- Rh_i in amorphous As2Se3, q = 0, cell-to-cell mean: r2SCAN+rVV10 on r2SCAN geometries (remark: not checked against measurements; a learned potential made the glass; a lower path may be missing; the guest binds to a flaw of the glass in some cells) E_m (10 Å, from lowest-energy site) 1.90 eV
- a-SiOₓ, x = 1.5, with a single Ti interstitial, q = 0, cell-to-cell mean: DFT (r2SCAN) (remark: not checked against measurements; the glass is a bond-switching model; charge or spin leaves the guest in some cells; a lower path may be missing) E_m (10 Å, from lowest-energy site) 2.25 eV
- Ir atom inserted into amorphous SiBCN containing 8% H, q = 0, cell-to-cell mean: r2SCAN+rVV10 on r2SCAN geometries (remark: not checked against measurements; the glass is a bond-switching model; the guest binds to a flaw of the glass in some cells; charge or spin leaves the guest in some cells; an electronic state is unsure; may be too low, as a lower state was found; a lower path may be missing) E_m (10 Å, from lowest-energy site) 4.86 eV
- an extra Ti atom in amorphous Si4O5N2, charge +1, mean over cells: DFT (r2SCAN) (remark: not checked against measurements; a learned potential made the glass; an electronic state is unsure; a saddle is unconfirmed) E_m (10 Å, from lowest-energy site) 2.58 eV
- Rh_i in amorphous Ta2O5, q = +2, cell-to-cell mean: r2SCAN+rVV10 on r2SCAN geometries (remark: not checked against measurements; a learned potential made the glass) E_m (10 Å, from lowest-energy site) 1.76 eV
- Bi_i in amorphous La2O3, q = +1, cell-to-cell mean: DD-PBE0 on r2SCAN geometries (remark: not checked against measurements; a learned potential made the glass; a lower path may be missing; a saddle is unconfirmed; the glass settles at the lowest site, which raises the barrier) E_m (10 Å, from lowest-energy site) 6.62 eV
- an extra W atom in amorphous SiO2 of ordinary density, built by bond switching, charge +1, mean over cells: DFT (r2SCAN) (remark: not checked against measurements; the glass is a bond-switching model; a lower path may be missing; an electronic state is unsure) E_m (10 Å, from lowest-energy site) 2.30 eV
- an extra Co atom in amorphous AlN, charge +1, mean over cells: HSE06 on r2SCAN geometries (remark: not checked against measurements; a learned potential made the glass; a saddle is unconfirmed) E_m (10 Å, from lowest-energy site) 2.61 eV
- La_i in amorphous SrTiO3, q = +3, cell-to-cell mean: HSE06 on r2SCAN geometries (remark: not checked against measurements; a learned potential made the glass; a lower path may be missing) E_m (10 Å, from lowest-energy site) 4.47 eV
- Co_i in amorphous Sc2O3, q = 0, cell-to-cell mean: HSE06 on r2SCAN geometries (remark: not checked against measurements; a learned potential made the glass; a lower path may be missing) E_m (10 Å, from lowest-energy site) 1.85 eV
- one extra Ge atom in organosilicate glass (SiCOH) with a 1:1 methyl:Si ratio, q = 0, cell-to-cell mean: r2SCAN+rVV10 on r2SCAN geometries (remark: not checked against measurements; the glass is a bond-switching model; a lower path may be missing) E_m (10 Å, from lowest-energy site) 2.77 eV
- an extra Na atom in amorphous Y2O3, charge +1, mean over cells: PBEsol on r2SCAN geometries (remark: not checked against measurements; a learned potential made the glass; a lower path may be missing) E_m (10 Å, from lowest-energy site) 3.16 eV
- Ru_i in amorphous GeSe, q = 0, cell-to-cell mean: r2SCAN+rVV10 on r2SCAN geometries (remark: not checked against measurements; a learned potential made the glass; a saddle is unconfirmed) E_m (10 Å, from lowest-energy site) 2.78 eV
- Co_i in amorphous GeO2, q = 0, cell-to-cell mean: HSE06 on r2SCAN geometries (remark: not checked against measurements; a learned potential made the glass; charge or spin leaves the guest in some cells; an electronic state is unsure) E_m (10 Å, from lowest-energy site) 3.26 eV
- single Ag impurity atom in a borosilicate glass of composition four B to 15 Si, q = +1, cell-to-cell mean: PBEsol on r2SCAN geometries (remark: not checked against measurements; the glass is a bond-switching model) E_m (10 Å, from lowest-energy site) 0.39 eV
- extra Cu atom in amorphous hydrogenated SiC (SiC:H) containing 42% H, q = +1, cell-to-cell mean: PBEsol on r2SCAN geometries (remark: not checked against measurements; the glass is a bond-switching model) E_m (10 Å, from lowest-energy site) 1.37 eV